First-principles data

Formula & Space group & Case & Functional & Computed direct band gap [eV] \\
\hline
C6H2B2Cl2Se4 & P-1 & at 2 GPa & GW (G₀W₀@PBEsol) & 4.348 \\